Computed values

| Formula | Symmetry | Method | Result |
|---|---|---|---|
| CeF8LaLi2 | I-4 | r2SCAN+U shifted to the HSE06 gap | index of refraction at 589 nm for light polarized perpendicular to the c-axis 1.48; refractive index along the c axis at 589 nm 1.50 |
| AuGa3Ge2Y3 | P-62m | r2SCAN meta-GGA | Drude plasma frequency 3.61 eV; √⟨v_F²⟩ 4.66 ×10⁵ m/s; ρ0λ product 19.0 ×10⁻¹⁶ Ω m²; lowest plasma frequency ωp 3.17 eV; maximum plasma energy ħω_p 3.82 eV; resistivity scaling figure of merit ρλ for the best axis 17.6 ×10⁻¹⁶ Ω m² |